First-principles data

r²SCAN+rVV10 gives a Ti(0001) coating on NaF(001) (rock salt structure) an interfacial distance of 2.47 Å.

r²SCAN+rVV10 predicts that Pd(111) on V2O5(001) (shcherbinaite structure) has an interfacial distance of 1.93 Å.

r²SCAN+rVV10 gives a Bi(0001) coating on SiC(10−10) (4H structure) an interfacial distance of 1.72 Å.

r²SCAN+rVV10 predicts that Pd(111) on ThO2(110) (fluorite structure) has an interfacial distance of 2.27 Å.

r²SCAN+rVV10 predicts that a Sb(0001) coating on In2O3(0001) (corundum structure) has an interfacial distance of 2.66 Å.

r²SCAN+rVV10 gives an Ir(001) coating on Cu2O(111) (cuprite structure) an interfacial distance of 1.76 Å.

r²SCAN+rVV10 gives a Nb(110) coating on Al2O3(01−12) (corundum structure) an interfacial distance of 2.05 Å.

r²SCAN+rVV10 predicts that Fe(110) on Mg-ended KMgF3(001) (cubic perovskite structure) has an interfacial distance of 2.50 Å.

r²SCAN+rVV10 gives Sb(0001) on VC(110) (rock salt structure) an interfacial distance of 2.07 Å.

r²SCAN+rVV10 gives a Pt(001) coating on Si3N4(0001) (β-silicon nitride structure) an interfacial distance of 1.35 Å.

r²SCAN+rVV10 gives a TiN(001) coating on Zr-terminated SrZrO3(010) (orthorhombic perovskite structure) an interfacial distance of 2.11 Å.

r²SCAN+rVV10 gives a Rh(001) coating on LaScO3(001) (orthorhombic perovskite structure) an interfacial distance of 1.63 Å.

r²SCAN+rVV10 predicts that a RuAl(110) coating on GaN(10−10) (wurtzite structure) has an interfacial distance of 2.02 Å.

r²SCAN+rVV10 gives a Mo(110) coating on Ga2O3(11−20) (corundum structure) an interfacial distance of 1.34 Å.

r²SCAN+rVV10 gives a RuAl(110) coating on LiF(110) (rock salt structure) an interfacial distance of 2.41 Å.

r²SCAN+rVV10 gives Ta(110) on TiO2-ended BaTiO3(001) (cubic perovskite structure) an interfacial distance of 1.72 Å.

r²SCAN+rVV10 gives Ta(110) on Ni2B(101) (CuAl2 structure) an interfacial distance of 1.85 Å.

r²SCAN+rVV10 gives a Co(0001) coating on YSi(111) (CrB structure) an interfacial distance of 1.91 Å.

r²SCAN+rVV10 predicts that an Au(111) coating on Sn-terminated CaSnO3(010) (orthorhombic perovskite structure) has an interfacial distance of 2.21 Å.

r²SCAN+rVV10 gives an Ir(111) coating on AlF3(11−20) (rhombohedral trifluoride structure) an interfacial distance of 2.79 Å.

r²SCAN+rVV10 predicts that a Cd(0001) coating on LiNbO3(11−20) (lithium niobate structure) has an interfacial distance of 2.53 Å.

r²SCAN+rVV10 gives a Pd(111) coating on AlN(11−20) (wurtzite structure) an interfacial distance of 2.00 Å.

r²SCAN+rVV10 predicts that a Cr(110) coating on Li2O(110) (antifluorite structure) has an interfacial distance of 2.10 Å.

r²SCAN+rVV10 predicts that a Rh(111) coating on CaF2(110) (fluorite structure) has an interfacial distance of 2.48 Å.